DFT results

HSE06-D3(BJ)//r2SCAN+rVV10 gives the reaction Ge2H5* → GeH2* + GeH3* (decomposition of an adsorbed fragment; the group's GeH3 moves to a surface Ge atom that is three or more bonds from its site, and its Ge atom bonds to a surface Ge atom that is bonded to its site) at the two atoms of one dimer (Ge-Ge2H5 and Ge-H) on Ge-terminated Si(001)-(2×1), clean apart from the reaction site, with Ge as the top atomic layer (surface cell area 2.36 nm²) (remark: not checked against measurements; the reference surface relaxed to a lower form) a reaction energy (to the product, at the best site found) of -0.39 eV.
rev-vdW-DF2 predicts that the reaction CH3C(CH2)CH2* → tmm* + H* on Al/Cu-terminated η2-CuAl(001) (axes b < c < a) (tmm: trimethylenemethane) (remark: not checked against measurements) has a reaction energy (each species adsorbed separately) of -0.26 eV.
r2SCAN+rVV10//rev-vdW-DF2 predicts that HCOO* → CO2* + H* on Ir(100) (remark: not checked against measurements) has a reaction energy (each species adsorbed separately) of -0.09 eV.
r2SCAN+rVV10//rev-vdW-DF2 gives the reaction MoBr* + H* → Mo* + HBr* on Mo/Si-terminated tetragonal MoSi2(110) (remark: this method puts whole depositions too far uphill) a reaction energy (each species adsorbed separately) of 2.02 eV.
optB88-vdW//rev-vdW-DF2 predicts that the reaction Al(C2H5)(CH3)* → Al(CH3)* + C2H5* on Al-terminated D0₂₃-ZrAl3(110) (remark: this method puts whole depositions too far uphill) has a reaction energy (each species adsorbed separately) of -0.17 eV.
r2SCAN+rVV10 gives the reaction O-Sb(OEt)2* → O-Sb(OH)(OEt)* + CH2=CH2 (alkene elimination; following O-H* + Sb(OEt)3 → O-Sb(OEt)2* + EtOH; the grafted Sb is bonded to one O of the surface) on α-cristobalite SiO2(101) surface with a single-silanol density of 4.9 nm⁻² (surface cell area 1.63 nm²) (remark: not checked against measurements) a reaction energy (to the separated products) of 1.29 eV, a reaction energy (to the separated products, at the best site found) of 0.88 eV, a reaction energy (to the adsorbed products, before desorption) of 0.90 eV and a desorption energy of the gaseous product of 0.39 eV.
r2SCAN+rVV10//rev-vdW-DF2 gives the surface reaction Al(C2H5)3F_ads → Al(C2H5)3_ads + F_ads on RuAl(110), Al/Ru termination (remark: this method puts whole depositions too far uphill; a bond is so stretched that an adsorbate may be little more than its pieces; the slab's lower magnetic state isn't used) a reaction energy (each species adsorbed separately) of 0.36 eV.
optB88-vdW//rev-vdW-DF2 predicts that the reaction SiBr4* → SiBr3* + Br* on Si-terminated Mo5Si3(110) (remark: not checked against measurements) has a reaction energy (each species adsorbed separately) of -1.85 eV.
HSE06-D3(BJ)//r2SCAN+rVV10 gives the reaction C (second layer) + Si (top layer) → C (top layer) + Si (second layer) (direct exchange between the top two layers; the two bonded atoms swap places directly, with no adatom or vacancy to help) on clean silicon (001) 2×1 surface under an equibiaxial in-plane strain of +1.5% (surface cell area 2.44 nm²) (remark: not checked against measurements; its electronic state is in doubt; the reference surface relaxed to a lower form) a reaction energy of -0.56 eV.
RPBE//rev-vdW-DF2 gives the reaction CH2CHCH2* → CH2CHCH* + H* on Al-terminated NiAl(100) (remark: not checked against measurements) a reaction energy (each species adsorbed separately) of 0.08 eV.
r2SCAN on r2SCAN+rVV10 geometries gives the reaction Si-C + HBr → Si-Br + H-C of one molecule with one Si-C bond in hydrogenated amorphous silicon carbide (SiC:H) with 42% H (modelled as Si40C44H60) (lowest found in a search over such bonds) (remark: the same calculation in r2SCAN+rVV10 missed its lab check on reaction energies; the glass is a bond-switching model) a reaction energy (from the free gas and the empty glass, negative if favourable) of -1.14 eV.
HSE06-D3(BJ)//r2SCAN+rVV10 gives the reaction PH2C(CH3)3(g) → PH2* + C(CH3)3* (dissociative adsorption; PH2 goes to the Ge rest atom and C(CH3)3 to the Ge adatom) at an adatom and the nearest rest atom (bare Ge and bare Ge) on adatom-reconstructed clean Ge(111)-2×2 (surface cell area 1.66 nm²) (remark: not checked against measurements; other bonds change too) a reaction energy (from the separated reactants to the product) of -1.46 eV.
r2SCAN+rVV10//rev-vdW-DF2 predicts that RhO(hfac)* dissociation to RhO* + hfac* on the (100) face of rhodium (hfac: hexafluoroacetylacetonate) (remark: this method puts whole depositions too far uphill) has a reaction energy (each species adsorbed separately) of 0.30 eV.
RPBE//rev-vdW-DF2 predicts that CH3NCH2(a) → CH3N(a) + CH2(a), CoSi2(110), Co/Si termination (remark: not checked against measurements) has a reaction energy (each species adsorbed separately) of -0.65 eV.
rev-vdW-DF2 on r2SCAN+rVV10 geometries gives the reaction Si-O + NH3 → Si-NH2 + H-O of one molecule with one Si-O bond in glassy Zn2SiO4 (one typical bond, r(Si–O) = 1.63 Å, CN(attacked Si) = 4 O, CN(leaving O) = 1 Si + 2 Zn, θ at O = 124°, 129° relative to the bond) (remark: the same calculation in r2SCAN+rVV10 missed its lab check on reaction energies; a learned potential made the glass; other bonds change too; the search is unsure in glasses with a metal; the attacked bond doesn't fully break; counted from a lower form of the glass) a reaction energy (from the free gas and the empty glass, negative if favourable) of 1.30 eV.
RPBE//r2SCAN+rVV10 predicts that the etch step (*AsH)(*F)GaF2 → the surface without it + GaF3(g) (GaF3 leaving; once the site has reacted with 3 HF) on clean GaAs(110) surface (1.35 nm² supercell) (remark: not checked against measurements; it's only for a move to another site) has a reaction energy (to the adsorbed products, before desorption) of 0.01 eV.
RPBE//rev-vdW-DF2 gives Cu–ring bond cleavage in adsorbed Cu(cyclo[CCHCHCHCH]) on Cu(111), giving Cu* and cyclo[CCHCHCHCH]* (remark: this method puts whole depositions too far uphill; an adsorbate's ring lies on the surface, and has nearly left its metal) a reaction energy (each species adsorbed separately) of 0.53 eV.
RPBE//rev-vdW-DF2 predicts that the reaction AlH(Cp)* → AlH* + (Cp)* on Al/Cu-terminated θ-CuAl2(101) (remark: this method puts whole depositions too far uphill) has a reaction energy (each species adsorbed separately) of 0.50 eV.
r2SCAN+rVV10//rev-vdW-DF2 gives the reaction NH3* + F* → NH2* + HF* on Al-terminated Ni2Al3(10-11) (remark: not checked against measurements) a reaction energy (each species adsorbed separately) of 1.27 eV.
r2SCAN+rVV10 gives the reaction SiH4 → SiH3* + H* (dissociative adsorption) on clean Pt(111) (surface cell area 1.07 nm²) (remark: not checked against measurements; its electronic state is in doubt) a reaction energy (from the separated reactants to the product, at the best site found) of -1.98 eV.
RPBE//rev-vdW-DF2 predicts that the elementary step *TiF4 → *TiF3 + *F on the Si/Ti-terminated (131) facet of TiSi2 (C54 structure, a < b < c) (remark: this method puts whole depositions too far uphill) has a reaction energy (each species adsorbed separately) of -0.91 eV.
HSE06-D3(BJ)//r2SCAN+rVV10 gives the etch step (*Si)2(*SiI)SiI + Br(g) → (*Si)2SiIBr + *SiI• (Br• breaking the Si-Si dimer bond) on Si(100)-(2×1), with one I on each dimer atom (1.18 nm² cell) (remark: not checked against measurements; a ligand bridges two atoms, which the equation doesn't show; includes the strain of a crowded layer; without the halogen atom's spin-orbit coupling) a reaction energy (from the separated reactants to the product) of 0.13 eV.